PET-OMat-S (machine-learned potential) run on Zr3PdNiCuAl3 in P-6, #174, neutral vacant zirconium site, 27-atom cell, from the pure elements finished: defect formation energy = 2.86 eV